Computed values

r²SCAN gives intermetallic YPd₂In [#194] an EFG tensor eigenvalue V_zz for In of 17.5 ×10²¹ V/m², an electric field gradient asymmetry η at the indium nucleus of 0.00, a magnitude of the In quadrupole coupling constant of 326 MHz and a highest-frequency In NQR line of 54.4 MHz.